Simulation summary

- the gas-phase dissociative electron attachment e⁻ + SiMe3(OPh) → SiMe2(OPh)⁻ + CH3: ωB97M-V//ωB97X-D3(BJ) (remark: not checked against measurements) 0 K thermochemical limit for the reaction 2.65 eV
- gas-phase dissociative ionization e⁻ + SiEt(OMe)2 → SiEt(OMe)⁺ + OCH3 + 2 e⁻: ωB97M-V//ωB97X-D3(BJ) (remark: not checked against measurements) 0 K thermochemical limit for the reaction 10.93 eV
- the gas-phase dissociative electron attachment e⁻ + InCl(NMe2) → InCl + NMe2⁻: PBE0-D3(BJ)//ωB97X-D3(BJ) (remark: not checked against measurements) 0 K thermochemical limit for the reaction 0.13 eV
- loss of F⁻ from TaHF₃ on gas-phase electron attachment to leave neutral TaHF₂: r2SCAN-D4//ωB97X-D3(BJ) (remark: not checked against measurements; a ground state's spin is unsure) 0 K thermochemical limit for the reaction 2.82 eV
- the gas-phase dissociative ionization e⁻ + AsHEt → AsH + C2H5⁺ + 2 e⁻: CCSD(T)//ωB97X-D3(BJ) (remark: not checked against measurements) 0 K thermochemical limit for the reaction 10.42 eV
- the gas-phase ion-pair formation e⁻ + MgH(NHMe) → MgH⁻ + NHMe⁺ (rearranged) + e⁻: r2SCAN-D4//ωB97X-D3(BJ) (remark: not checked against measurements) 0 K thermochemical limit for the reaction 8.39 eV
- gas-phase ion-pair formation e⁻ + Zn(NHMe) → Zn⁺ + NHMe⁻ + e⁻: CCSD(T)//ωB97X-D3(BJ) (remark: not checked against measurements) 0 K thermochemical limit for the reaction 9.68 eV
- gas-phase dissociative electron attachment e⁻ + i-C3F7CN → CF3CFCN⁻ + CF3, parent molecule: heptafluoroisobutyronitrile: B2GP-PLYP-D3(BJ)//ωB97X-D3(BJ) (remark: not checked against measurements) 0 K thermochemical limit for the reaction 0.71 eV
- gas-phase ion-pair formation e⁻ + Ni(CO)2(py) → Ni(CO)(py)⁻ + CO⁺ + e⁻, py: pyridine: r2SCAN-D4//ωB97X-D3(BJ) (remark: not checked against measurements; the double hybrid and the other functionals disagree) 0 K thermochemical limit for the reaction 14.60 eV
- the gas-phase dissociative electron attachment e⁻ + SiMe2F2 → SiMeF2⁻ + CH3: ωB97M-V//ωB97X-D3(BJ) (remark: not checked against measurements) 0 K thermochemical limit for the reaction 2.54 eV
- gas-phase ion-pair formation e⁻ + NbMe3 → NbMe2⁺ + CH3⁻ + e⁻: PBE0-D3(BJ)//ωB97X-D3(BJ) (remark: not checked against measurements) 0 K thermochemical limit for the reaction 9.46 eV
- the gas-phase dissociative electron attachment e⁻ + CHF2CF2CH2F → CHF2CF2CH2 + F⁻, parent molecule: 1,1,2,2,3-pentafluoropropane: B2GP-PLYP-D3(BJ)//ωB97X-D3(BJ) (remark: not checked against measurements) 0 K thermochemical limit for the reaction 1.23 eV